Relaxed structures from a DFT study of In at the Σ5 (001) twist grain boundary in bcc Mo

They can include metastable forms and reference structures, such as a clean host or a free molecule. Learned potentials proposed many of the starting structures, and made any amorphous part.

A periodic cell (InMo163), relaxed in r2SCAN with the first 32 atoms held:
164
Lattice="9.9636 0 0 0 9.9636 0 -1.9842 1.9842 26.1971" pbc="T T T"
Mo 8.542 0.077 0
Mo 5.398 1.915 0
Mo 3.56 5.059 0
Mo 0.416 6.897 0
Mo 2.547 2.244 0.391
Mo 6.412 4.729 0.389
Mo 7.529 7.226 0.391
Mo 1.431 9.711 0.389
Mo 3.637 0.346 1.726
Mo 0.344 1.646 1.73
Mo 8.619 5.328 1.726
Mo 5.326 6.629 1.73
Mo 7.367 2.426 1.924
Mo 4.48 3.487 1.946
Mo 1.596 4.55 1.923
Mo 2.384 7.408 1.924
Mo 9.462 8.469 1.946
Mo 6.578 9.532 1.923
Mo 4.986 2.981 24.251
Mo 1.066 5.079 24.274
Mo 3.925 5.868 24.273
Mo 0.004 7.963 24.251
Mo 6.049 10.062 24.274
Mo -1.057 10.85 24.273
Mo 1.845 2.138 24.471
Mo -1.837 3.827 24.467
Mo 6.827 7.12 24.471
Mo 3.145 8.81 24.467
Mo 6.228 4.914 25.808
Mo -1.239 6.03 25.807
Mo 1.246 9.896 25.808
Mo 3.743 11.012 25.807
Mo 8.487 0.497 3.414
Mo 5.455 1.499 3.408
Mo 2.483 2.454 3.396
Mo 9.464 3.489 3.404
Mo 6.478 4.523 3.393
Mo 3.505 5.479 3.417
Mo 0.474 6.48 3.41
Mo 7.465 7.437 3.398
Mo 4.481 8.469 3.405
Mo 1.497 9.504 3.392
Mo 3.485 0.491 4.938
Mo 0.491 1.509 4.937
Mo 8.467 5.473 4.94
Mo 5.473 6.489 4.939
Mo 7.465 2.493 4.978
Mo 4.481 3.489 4.995
Mo 1.496 4.486 4.987
Mo 2.484 7.476 4.983
Mo 9.463 8.471 4.995
Mo 6.477 9.466 4.989
Mo 8.466 0.497 6.545
Mo 5.472 1.499 6.54
Mo 2.486 2.495 6.538
Mo 9.461 3.491 6.534
Mo 6.468 4.493 6.533
Mo 0.491 6.48 6.546
Mo 7.47 7.475 6.545
Mo 4.482 8.47 6.538
Mo 1.487 9.473 6.536
Mo 3.485 5.48 6.556
Mo 0.489 1.499 8.083
Mo 7.47 2.499 8.095
Mo 4.478 3.478 8.145
Mo 1.488 4.5 8.144
Mo 8.457 5.491 8.096
Mo 5.47 6.479 8.09
Mo 2.49 7.475 8.106
Mo -0.499 8.466 8.136
Mo 6.472 9.476 8.148
Mo 3.476 10.466 8.085
Mo 5.474 1.505 9.659
Mo 2.486 2.53 9.676
Mo -0.491 3.494 9.657
Mo 6.452 4.494 9.666
Mo 3.473 5.447 9.708
Mo 0.496 6.477 9.683
Mo 7.484 7.519 9.698
Mo 4.504 8.456 9.672
Mo 1.476 9.465 9.663
Mo 8.458 10.433 9.676
Mo 0.468 1.544 11.109
Mo 5.489 6.474 11.147
Mo 3.448 10.406 11.107
Mo 7.546 2.568 11.16
Mo 8.368 5.409 11.169
Mo 2.6 7.517 11.176
Mo -0.371 8.319 11.318
Mo 4.624 3.322 11.364
Mo 1.344 4.623 11.373
Mo 6.286 9.633 11.394
Mo 2.403 2.687 12.685
Mo 3.559 5.192 12.711
Mo 7.424 7.728 12.705
Mo 8.454 10.248 12.684
Mo -0.523 3.144 13.044
Mo 6.405 4.908 13.103
In 1.351 9.818 13.098
Mo 4.647 7.938 13.157
Mo 6.696 2.057 13.482
Mo -0.741 5.928 13.487
Mo 1.787 6.954 13.507
Mo 4.18 10.871 13.509
Mo 4.829 3.12 14.833
Mo 1.161 4.796 14.806
Mo 6.115 9.813 14.823
Mo -0.14 8.089 14.88
Mo 7.974 3.991 15.05
Mo 4.066 6.047 15.036
Mo 6.911 6.872 15.028
Mo -0.949 11.067 15.017
Mo 1.943 1.949 15.09
Mo 3.041 8.932 15.086
Mo 6.947 1.975 16.488
Mo -0.008 3.005 16.523
Mo 3.002 3.976 16.532
Mo 5.992 4.955 16.53
Mo -0.946 5.985 16.5
Mo 1.969 6.961 16.52
Mo 4.994 7.975 16.538
Mo 7.975 8.961 16.509
Mo 1 9.941 16.532
Mo 4.027 10.952 16.52
Mo 1.012 4.975 18.05
Mo 2.001 1.978 18.113
Mo 4.977 2.98 18.051
Mo 7.977 3.972 18.107
Mo 4 5.973 18.101
Mo 6.99 6.959 18.101
Mo 0.001 7.966 18.059
Mo 2.998 8.956 18.114
Mo 5.998 9.955 18.053
Mo -0.989 10.955 18.09
Mo 6.98 1.987 19.64
Mo 7.979 8.957 19.65
Mo 0.006 2.984 19.658
Mo 2.998 3.974 19.655
Mo 5.991 4.969 19.665
Mo -0.99 5.971 19.652
Mo 1.997 6.968 19.651
Mo 4.991 7.963 19.662
Mo 1.008 9.952 19.661
Mo 3.995 10.951 19.659
Mo 4.989 2.982 21.2
Mo 1.002 4.979 21.207
Mo 3.992 5.966 21.218
Mo 0.008 7.963 21.201
Mo 5.986 9.962 21.209
Mo -0.989 10.949 21.213
Mo 1.991 1.986 21.258
Mo 7.989 3.975 21.259
Mo 6.974 6.968 21.256
Mo 3.008 8.956 21.261
Mo 6.978 2.006 22.78
Mo 0.005 2.982 22.793
Mo 2.998 3.957 22.788
Mo 6.022 4.98 22.804
Mo -1.027 5.966 22.799
Mo 1.996 6.988 22.784
Mo 4.988 7.965 22.794
Mo 7.979 8.938 22.788
Mo 1.039 9.961 22.804
Mo 3.954 10.948 22.801

A periodic cell (InMo163), relaxed in r2SCAN with the first 32 atoms held:
164
Lattice="9.9636 0 0 0 9.9636 0 -1.9842 1.9842 26.1971" pbc="T T T"
Mo 8.542 0.077 0
Mo 5.398 1.915 0
Mo 3.56 5.059 0
Mo 0.416 6.897 0
Mo 2.547 2.244 0.391
Mo 6.412 4.729 0.389
Mo 7.529 7.226 0.391
Mo 1.431 9.711 0.389
Mo 3.637 0.346 1.726
Mo 0.344 1.646 1.73
Mo 8.619 5.328 1.726
Mo 5.326 6.629 1.73
Mo 7.367 2.426 1.924
Mo 4.48 3.487 1.946
Mo 1.596 4.55 1.923
Mo 2.384 7.408 1.924
Mo 9.462 8.469 1.946
Mo 6.578 9.532 1.923
Mo 4.986 2.981 24.251
Mo 1.066 5.079 24.274
Mo 3.925 5.868 24.273
Mo 0.004 7.963 24.251
Mo 6.049 10.062 24.274
Mo -1.057 10.85 24.273
Mo 1.845 2.138 24.471
Mo -1.837 3.827 24.467
Mo 6.827 7.12 24.471
Mo 3.145 8.81 24.467
Mo 6.228 4.914 25.808
Mo -1.239 6.03 25.807
Mo 1.246 9.896 25.808
Mo 3.743 11.012 25.807
Mo 8.488 0.492 3.415
Mo 5.457 1.495 3.409
Mo 2.485 2.45 3.398
Mo 9.464 3.485 3.406
Mo 6.479 4.518 3.392
Mo 3.506 5.475 3.414
Mo 0.475 6.477 3.409
Mo 7.466 7.432 3.394
Mo 4.483 8.467 3.406
Mo 1.499 9.503 3.392
Mo 3.488 0.483 4.944
Mo 0.496 1.501 4.939
Mo 8.472 5.466 4.938
Mo 5.477 6.482 4.937
Mo 7.47 2.485 4.98
Mo 4.486 3.481 4.995
Mo 1.501 4.478 4.987
Mo 2.487 7.467 4.978
Mo 9.468 8.464 4.997
Mo 6.481 9.461 4.987
Mo 5.478 1.489 6.546
Mo 2.493 2.484 6.548
Mo -0.491 3.479 6.538
Mo 6.478 4.48 6.53
Mo 3.492 5.468 6.547
Mo 0.497 6.471 6.54
Mo 7.475 7.467 6.537
Mo 4.489 8.462 6.541
Mo 1.494 9.465 6.532
Mo 8.472 10.454 6.553
Mo 0.503 1.49 8.09
Mo 7.482 2.477 8.102
Mo 4.489 3.466 8.147
Mo 1.499 4.487 8.144
Mo 8.468 5.468 8.089
Mo 5.482 6.47 8.083
Mo 2.497 7.465 8.091
Mo -0.496 8.454 8.15
Mo 6.476 9.464 8.135
Mo 3.484 10.456 8.099
Mo 5.481 1.492 9.682
Mo 2.504 2.519 9.706
Mo -0.474 3.474 9.672
Mo 6.469 4.472 9.653
Mo 3.491 5.436 9.681
Mo 0.502 6.463 9.659
Mo 7.482 7.497 9.672
Mo 4.502 8.466 9.669
Mo 1.474 9.475 9.664
Mo 8.456 10.41 9.703
Mo 0.491 1.492 11.146
Mo 5.511 6.422 11.108
Mo 2.528 7.521 11.104
Mo 7.573 2.558 11.167
Mo 8.393 5.398 11.162
Mo 3.375 10.408 11.181
Mo 6.347 9.611 11.321
Mo 4.638 3.339 11.372
Mo 1.352 4.646 11.368
Mo -0.306 8.297 11.391
Mo 2.421 2.774 12.707
Mo 3.58 5.275 12.689
Mo 7.489 7.683 12.68
Mo 8.519 10.202 12.706
Mo -0.422 3.058 13.101
Mo 6.498 4.831 13.059
In 4.629 8.109 13.098
Mo 1.333 9.993 13.161
Mo 6.726 2.038 13.484
Mo -0.712 5.909 13.482
Mo 1.805 7.057 13.505
Mo 4.196 10.974 13.508
Mo 4.826 3.161 14.815
Mo 1.154 4.844 14.828
Mo -0.131 8.111 14.828
Mo 6.125 9.84 14.875
Mo 1.918 1.917 15.035
Mo 7.974 3.974 15.049
Mo 6.934 6.86 15.015
Mo -0.927 11.054 15.027
Mo 4.038 6.014 15.09
Mo 2.943 8.996 15.086
Mo 6.93 1.978 16.496
Mo -0.008 3.01 16.523
Mo 2.984 3.987 16.53
Mo 5.993 4.958 16.528
Mo -0.963 5.988 16.493
Mo 1.956 6.974 16.517
Mo 4.985 7.985 16.526
Mo 7.973 8.966 16.509
Mo 0.99 9.953 16.542
Mo 4.014 10.965 16.525
Mo 4.973 2.989 18.048
Mo -0.016 7.973 18.049
Mo 1.986 1.988 18.108
Mo 7.972 3.988 18.107
Mo 1.006 4.984 18.055
Mo 3.985 5.981 18.105
Mo 6.974 6.969 18.098
Mo 2.986 8.968 18.114
Mo 5.982 9.961 18.063
Mo -1.005 10.965 18.094
Mo 6.972 1.992 19.644
Mo -0.999 5.977 19.649
Mo 1.986 6.976 19.65
Mo 7.971 8.962 19.649
Mo -0.003 2.992 19.66
Mo 2.989 3.982 19.655
Mo 5.982 4.977 19.664
Mo 4.98 7.972 19.655
Mo 0.998 9.962 19.667
Mo 3.985 10.96 19.66
Mo 4.984 2.987 21.2
Mo 0.996 4.984 21.209
Mo 3.985 5.971 21.218
Mo -0.001 7.968 21.201
Mo 5.979 9.966 21.209
Mo -0.998 10.953 21.216
Mo 1.984 1.992 21.259
Mo 7.982 3.98 21.259
Mo 6.964 6.972 21.253
Mo 3 8.96 21.26
Mo 6.974 2.008 22.782
Mo 0.003 2.984 22.794
Mo 2.995 3.958 22.788
Mo 6.02 4.982 22.805
Mo -1.032 5.968 22.799
Mo 1.993 6.989 22.784
Mo 4.985 7.965 22.792
Mo 7.976 8.941 22.788
Mo 1.036 9.962 22.804
Mo 3.95 10.949 22.802

A periodic cell (InMo163), relaxed in r2SCAN with the first 32 atoms held:
164
Lattice="9.9636 0 0 0 9.9636 0 -1.9842 1.9842 26.1971" pbc="T T T"
Mo 8.542 0.077 0
Mo 5.398 1.915 0
Mo 3.56 5.059 0
Mo 0.416 6.897 0
Mo 2.547 2.244 0.391
Mo 6.412 4.729 0.389
Mo 7.529 7.226 0.391
Mo 1.431 9.711 0.389
Mo 3.637 0.346 1.726
Mo 0.344 1.646 1.73
Mo 8.619 5.328 1.726
Mo 5.326 6.629 1.73
Mo 7.367 2.426 1.924
Mo 4.48 3.487 1.946
Mo 1.596 4.55 1.923
Mo 2.384 7.408 1.924
Mo 9.462 8.469 1.946
Mo 6.578 9.532 1.923
Mo 4.986 2.981 24.251
Mo 1.066 5.079 24.274
Mo 3.925 5.868 24.273
Mo 0.004 7.963 24.251
Mo 6.049 10.062 24.274
Mo -1.057 10.85 24.273
Mo 1.845 2.138 24.471
Mo -1.837 3.827 24.467
Mo 6.827 7.12 24.471
Mo 3.145 8.81 24.467
Mo 6.228 4.914 25.808
Mo -1.239 6.03 25.807
Mo 1.246 9.896 25.808
Mo 3.743 11.012 25.807
Mo 8.487 0.492 3.414
Mo 5.455 1.493 3.405
Mo 2.482 2.449 3.391
Mo 9.463 3.484 3.402
Mo 6.479 4.518 3.391
Mo 3.506 5.474 3.413
Mo 0.474 6.476 3.405
Mo 7.465 7.43 3.393
Mo 4.481 8.466 3.4
Mo 1.498 9.5 3.389
Mo 0.493 1.498 4.936
Mo 8.469 5.462 4.938
Mo 5.477 6.48 4.941
Mo 3.486 0.483 4.952
Mo 7.466 2.483 4.987
Mo 4.483 3.479 4.991
Mo 1.497 4.475 4.992
Mo 2.488 7.465 4.977
Mo 9.467 8.46 4.998
Mo 6.479 9.457 4.985
Mo 5.473 1.484 6.533
Mo 2.49 2.48 6.53
Mo -0.492 3.478 6.537
Mo 6.475 4.47 6.531
Mo 3.489 5.464 6.55
Mo 0.494 6.473 6.54
Mo 7.465 7.461 6.541
Mo 4.48 8.458 6.525
Mo 1.488 9.463 6.522
Mo 8.468 10.448 6.553
Mo 0.485 1.486 8.079
Mo 7.478 2.478 8.103
Mo 4.491 3.474 8.135
Mo 1.49 4.483 8.142
Mo 8.463 5.467 8.093
Mo 5.481 6.461 8.081
Mo 2.49 7.453 8.085
Mo -0.507 8.443 8.137
Mo 6.482 9.457 8.137
Mo 3.479 10.452 8.122
Mo 5.508 1.499 9.63
Mo 4.528 8.427 9.629
Mo 1.436 9.425 9.612
Mo 2.485 2.55 9.661
Mo -0.482 3.468 9.675
Mo 6.459 4.479 9.671
Mo 3.485 5.427 9.699
Mo 0.504 6.458 9.677
Mo 7.492 7.508 9.706
Mo 8.452 10.406 9.716
Mo 0.524 1.494 11.139
Mo 5.491 6.446 11.141
Mo 2.594 7.486 11.131
Mo 7.583 2.55 11.176
Mo 8.38 5.404 11.166
In 3.381 10.342 11.277
Mo 4.63 3.303 11.363
Mo 1.338 4.628 11.383
Mo -0.302 8.312 11.38
Mo 6.275 9.61 11.385
Mo 2.44 2.72 12.715
Mo 3.549 5.22 12.707
Mo 7.447 7.715 12.687
Mo 8.484 10.209 12.682
Mo -0.436 3.047 13.085
Mo 6.433 4.908 13.052
Mo 4.705 7.937 13.203
Mo 1.15 10.043 13.346
Mo 6.734 2.08 13.505
Mo -0.727 5.909 13.484
Mo 1.784 7.05 13.46
Mo 4.258 10.951 13.685
Mo 4.833 3.195 14.843
Mo 1.17 4.842 14.817
Mo -0.123 8.112 14.834
Mo 6.145 9.798 14.832
Mo 7.978 4.004 15.049
Mo 4.063 6.095 15.015
Mo 6.93 6.881 15.029
Mo 2.995 8.984 15
Mo -0.966 11.058 15.046
Mo 1.91 1.938 15.066
Mo 6.939 2.002 16.509
Mo -0.013 3.018 16.527
Mo 2.99 4.006 16.536
Mo 5.992 4.982 16.532
Mo -0.949 5.99 16.505
Mo 1.964 6.993 16.486
Mo 4.983 8.001 16.527
Mo 7.985 8.972 16.524
Mo 1.006 9.958 16.548
Mo 4.02 10.979 16.542
Mo 1.995 1.996 18.117
Mo 4.978 3.005 18.053
Mo 7.977 3.994 18.11
Mo 1.009 4.995 18.052
Mo 3.989 5.993 18.092
Mo 6.98 6.976 18.099
Mo -0.006 7.981 18.052
Mo 2.991 8.972 18.097
Mo 5.992 9.967 18.055
Mo -0.992 10.971 18.099
Mo 6.975 1.999 19.649
Mo 1.996 6.982 19.643
Mo 0.003 2.996 19.66
Mo 2.995 3.989 19.659
Mo 5.988 4.985 19.666
Mo -0.988 5.984 19.656
Mo 4.987 7.979 19.661
Mo 7.977 8.967 19.654
Mo 1.005 9.964 19.671
Mo 3.99 10.964 19.662
Mo 4.987 2.993 21.201
Mo 1.001 4.989 21.208
Mo 3.989 5.977 21.214
Mo 0.004 7.973 21.201
Mo 5.984 9.969 21.209
Mo -0.993 10.957 21.218
Mo 1.988 1.995 21.259
Mo 7.986 3.984 21.259
Mo 6.969 6.975 21.253
Mo 3.005 8.965 21.256
Mo 6.976 2.01 22.785
Mo 0.005 2.986 22.795
Mo 2.997 3.961 22.79
Mo 6.022 4.984 22.805
Mo -1.029 5.971 22.802
Mo 1.996 6.992 22.783
Mo 4.987 7.968 22.794
Mo 7.978 8.942 22.789
Mo 1.04 9.965 22.806
Mo 3.952 10.952 22.801

A periodic cell (InMo163), relaxed in r2SCAN with the first 32 atoms held:
164
Lattice="9.9636 0 0 0 9.9636 0 -1.9842 1.9842 26.1971" pbc="T T T"
Mo 8.542 0.077 0
Mo 5.398 1.915 0
Mo 3.56 5.059 0
Mo 0.416 6.897 0
Mo 2.547 2.244 0.391
Mo 6.412 4.729 0.389
Mo 7.529 7.226 0.391
Mo 1.431 9.711 0.389
Mo 3.637 0.346 1.726
Mo 0.344 1.646 1.73
Mo 8.619 5.328 1.726
Mo 5.326 6.629 1.73
Mo 7.367 2.426 1.924
Mo 4.48 3.487 1.946
Mo 1.596 4.55 1.923
Mo 2.384 7.408 1.924
Mo 9.462 8.469 1.946
Mo 6.578 9.532 1.923
Mo 4.986 2.981 24.251
Mo 1.066 5.079 24.274
Mo 3.925 5.868 24.273
Mo 0.004 7.963 24.251
Mo 6.049 10.062 24.274
Mo -1.057 10.85 24.273
Mo 1.845 2.138 24.471
Mo -1.837 3.827 24.467
Mo 6.827 7.12 24.471
Mo 3.145 8.81 24.467
Mo 6.228 4.914 25.808
Mo -1.239 6.03 25.807
Mo 1.246 9.896 25.808
Mo 3.743 11.012 25.807
Mo 8.488 0.499 3.411
Mo 5.458 1.5 3.406
Mo 2.484 2.456 3.395
Mo 9.465 3.49 3.402
Mo 6.48 4.525 3.39
Mo 3.508 5.481 3.409
Mo 0.476 6.481 3.405
Mo 7.468 7.437 3.396
Mo 4.483 8.471 3.401
Mo 1.499 9.507 3.387
Mo 3.487 0.495 4.936
Mo 0.493 1.511 4.942
Mo 8.473 5.476 4.946
Mo 5.479 6.491 4.936
Mo 7.468 2.495 4.978
Mo 4.487 3.494 4.999
Mo 1.5 4.488 4.983
Mo 2.489 7.477 4.991
Mo 9.467 8.473 4.992
Mo 6.478 9.471 4.991
Mo 8.478 0.504 6.549
Mo 5.479 1.497 6.54
Mo 2.491 2.502 6.542
Mo 9.466 3.502 6.536
Mo 6.469 4.494 6.532
Mo 3.49 5.486 6.539
Mo 0.497 6.486 6.533
Mo 7.476 7.481 6.544
Mo 4.489 8.474 6.527
Mo 1.496 9.478 6.52
Mo 0.493 1.509 8.081
Mo 7.477 2.502 8.1
Mo 4.49 3.484 8.143
Mo 1.488 4.493 8.134
Mo 8.462 5.491 8.097
Mo 5.489 6.483 8.079
Mo 2.499 7.48 8.129
Mo -0.501 8.472 8.139
Mo 6.487 9.487 8.135
Mo 3.487 10.479 8.077
Mo 0.47 6.472 9.629
Mo 4.544 8.508 9.617
Mo 1.453 9.504 9.622
Mo 5.474 1.511 9.676
Mo 2.495 2.54 9.697
Mo -0.48 3.489 9.677
Mo 6.462 4.5 9.67
Mo 3.493 5.417 9.666
Mo 7.489 7.524 9.712
Mo 8.449 10.422 9.71
Mo 0.489 1.521 11.14
Mo 5.456 6.475 11.138
Mo 3.385 10.443 11.133
Mo 7.562 2.563 11.163
Mo 8.356 5.417 11.18
In 2.597 7.59 11.276
Mo 4.644 3.341 11.38
Mo 1.343 4.669 11.368
Mo -0.291 8.318 11.386
Mo 6.28 9.619 11.383
Mo 2.432 2.75 12.7
Mo 3.538 5.246 12.714
Mo 7.461 7.723 12.679
Mo 8.494 10.214 12.685
Mo -0.438 3.047 13.064
Mo 6.411 4.929 13.094
Mo 1.271 10.003 13.213
Mo 4.831 7.889 13.339
Mo 6.714 2.062 13.481
Mo -0.75 5.887 13.505
Mo 4.199 10.883 13.462
Mo 1.727 6.984 13.683
Mo 4.817 3.123 14.82
Mo 1.151 4.774 14.84
Mo -0.161 8.13 14.834
Mo 6.107 9.818 14.83
Mo 1.924 1.875 15.016
Mo 7.971 3.964 15.048
Mo 6.95 6.872 15.045
Mo 2.991 8.949 14.998
Mo -0.949 11.047 15.029
Mo 4.074 6.03 15.065
Mo 6.932 1.977 16.501
Mo -0.008 2.984 16.525
Mo 2.994 3.961 16.535
Mo 5.997 4.949 16.53
Mo -0.954 5.965 16.513
Mo 1.964 6.952 16.538
Mo 4.977 7.973 16.543
Mo 7.962 8.958 16.523
Mo 1 9.931 16.53
Mo 4.019 10.937 16.49
Mo 4.974 2.971 18.049
Mo 1.997 1.969 18.099
Mo 7.971 3.968 18.109
Mo 1.005 4.961 18.057
Mo 3.99 5.966 18.108
Mo 6.978 6.955 18.106
Mo -0.01 7.964 18.052
Mo 2.993 8.953 18.096
Mo 5.988 9.949 18.055
Mo -0.993 10.951 18.092
Mo 6.971 1.982 19.647
Mo 0 2.977 19.659
Mo 2.989 3.968 19.659
Mo 5.985 4.966 19.665
Mo -0.993 5.967 19.657
Mo 1.992 6.965 19.653
Mo 4.982 7.961 19.665
Mo 7.972 8.953 19.654
Mo 1.002 9.948 19.666
Mo 3.986 10.947 19.652
Mo 4.985 2.977 21.2
Mo 0.999 4.975 21.208
Mo 3.988 5.963 21.218
Mo 0.002 7.961 21.202
Mo 5.981 9.958 21.208
Mo -0.993 10.946 21.213
Mo 1.987 1.982 21.255
Mo 7.985 3.972 21.258
Mo 6.968 6.965 21.257
Mo 3.002 8.954 21.256
Mo 6.976 2.004 22.784
Mo 0.004 2.981 22.793
Mo 2.995 3.954 22.791
Mo 6.02 4.978 22.804
Mo -1.03 5.964 22.802
Mo 1.993 6.986 22.784
Mo 4.985 7.963 22.794
Mo 7.978 8.937 22.788
Mo 1.039 9.959 22.805
Mo 3.951 10.946 22.801

A periodic cell (InMo163), relaxed in r2SCAN with the first 32 atoms held:
164
Lattice="9.9636 0 0 0 9.9636 0 -1.9842 1.9842 26.1971" pbc="T T T"
Mo 8.542 0.077 0
Mo 5.398 1.915 0
Mo 3.56 5.059 0
Mo 0.416 6.897 0
Mo 2.547 2.244 0.391
Mo 6.412 4.729 0.389
Mo 7.529 7.226 0.391
Mo 1.431 9.711 0.389
Mo 3.637 0.346 1.726
Mo 0.344 1.646 1.73
Mo 8.619 5.328 1.726
Mo 5.326 6.629 1.73
Mo 7.367 2.426 1.924
Mo 4.48 3.487 1.946
Mo 1.596 4.55 1.923
Mo 2.384 7.408 1.924
Mo 9.462 8.469 1.946
Mo 6.578 9.532 1.923
Mo 4.986 2.981 24.251
Mo 1.066 5.079 24.274
Mo 3.925 5.868 24.273
Mo 0.004 7.963 24.251
Mo 6.049 10.062 24.274
Mo -1.057 10.85 24.273
Mo 1.845 2.138 24.471
Mo -1.837 3.827 24.467
Mo 6.827 7.12 24.471
Mo 3.145 8.81 24.467
Mo 6.228 4.914 25.808
Mo -1.239 6.03 25.807
Mo 1.246 9.896 25.808
Mo 3.743 11.012 25.807
Mo 8.49 0.495 3.413
Mo 5.457 1.496 3.404
Mo 2.483 2.451 3.395
Mo 9.465 3.487 3.405
Mo 6.482 4.522 3.389
Mo 3.506 5.477 3.414
Mo 0.476 6.478 3.408
Mo 7.469 7.434 3.395
Mo 4.482 8.467 3.403
Mo 1.498 9.503 3.393
Mo 3.487 0.486 4.939
Mo 0.497 1.504 4.947
Mo 8.47 5.472 4.947
Mo 5.477 6.486 4.937
Mo 7.471 2.491 4.978
Mo 4.484 3.485 4.997
Mo 1.499 4.482 4.991
Mo 2.487 7.47 4.986
Mo 9.47 8.467 4.997
Mo 6.485 9.464 4.988
Mo 5.479 1.49 6.52
Mo 2.492 2.491 6.536
Mo -0.493 3.486 6.544
Mo 6.475 4.483 6.518
Mo 3.492 5.477 6.545
Mo 0.502 6.478 6.543
Mo 7.478 7.465 6.544
Mo 4.489 8.463 6.538
Mo 1.496 9.471 6.538
Mo 8.474 10.453 6.55
Mo 0.51 1.496 8.097
Mo 7.483 2.487 8.09
Mo 4.48 3.485 8.136
Mo 8.46 5.48 8.101
Mo 5.481 6.479 8.087
Mo 2.504 7.461 8.112
Mo -0.489 8.457 8.15
Mo 6.486 9.465 8.132
Mo 3.483 10.459 8.087
Mo 1.487 4.494 8.152
Mo 5.509 1.44 9.578
Mo 6.466 4.491 9.622
Mo 2.494 2.536 9.692
Mo -0.475 3.487 9.682
Mo 3.464 5.454 9.698
Mo 0.489 6.478 9.671
Mo 7.482 7.52 9.703
Mo 4.509 8.462 9.68
Mo 1.493 9.469 9.681
Mo 8.484 10.419 9.706
Mo 0.509 1.501 11.144
Mo 5.465 6.475 11.143
Mo 7.614 2.54 11.162
Mo 8.332 5.404 11.173
Mo 2.594 7.566 11.171
Mo 3.397 10.431 11.178
Mo 1.286 4.679 11.381
Mo -0.322 8.294 11.372
Mo 6.294 9.632 11.38
In 4.841 3.161 11.598
Mo 2.357 2.761 12.728
Mo 3.49 5.28 12.736
Mo 7.405 7.747 12.693
Mo 8.546 10.19 12.695
Mo -0.373 3.035 13.144
Mo 4.591 8.019 13.109
Mo 1.384 9.933 13.127
Mo 6.319 5.028 13.242
Mo 6.804 2.01 13.514
Mo -0.782 5.914 13.469
Mo 1.741 7.061 13.478
Mo 4.201 10.849 13.533
Mo 1.115 4.865 14.837
Mo -0.155 8.103 14.842
Mo 6.128 9.813 14.848
Mo 4.87 3.093 14.861
Mo 1.93 1.905 15.03
Mo 7.967 3.985 15.038
Mo 4.027 6.067 15.024
Mo 6.918 6.882 15.038
Mo 2.982 8.965 15.045
Mo -0.927 11.043 15.036
Mo 6.942 1.989 16.517
Mo -0.008 3.01 16.519
Mo 2.989 3.984 16.49
Mo 5.983 4.958 16.535
Mo -0.962 5.978 16.51
Mo 1.952 6.97 16.503
Mo 4.975 7.987 16.522
Mo 7.972 8.965 16.52
Mo 1 9.941 16.523
Mo 4.023 10.958 16.522
Mo 1.994 1.986 18.1
Mo 4.971 2.987 18.052
Mo 7.972 3.979 18.107
Mo 1.007 4.977 18.053
Mo 3.986 5.976 18.09
Mo 6.975 6.964 18.103
Mo -0.009 7.969 18.054
Mo 2.987 8.961 18.105
Mo 5.987 9.957 18.061
Mo -0.994 10.957 18.096
Mo 6.974 1.991 19.648
Mo 2.991 3.978 19.644
Mo 1.991 6.971 19.646
Mo 0.002 2.986 19.658
Mo 5.983 4.974 19.665
Mo -0.995 5.973 19.655
Mo 4.982 7.967 19.657
Mo 7.973 8.96 19.655
Mo 1.003 9.956 19.662
Mo 3.988 10.955 19.658
Mo 4.983 2.984 21.201
Mo 1 4.98 21.207
Mo 3.986 5.969 21.213
Mo 0.003 7.965 21.2
Mo 5.981 9.964 21.209
Mo -0.994 10.95 21.215
Mo 1.985 1.988 21.253
Mo 7.985 3.976 21.257
Mo 6.967 6.97 21.256
Mo 3.002 8.959 21.256
Mo 6.976 2.007 22.782
Mo 0.004 2.983 22.793
Mo 2.996 3.958 22.786
Mo 6.02 4.98 22.804
Mo -1.03 5.966 22.8
Mo 1.993 6.988 22.783
Mo 4.985 7.964 22.792
Mo 7.977 8.94 22.789
Mo 1.039 9.962 22.804
Mo 3.951 10.948 22.801
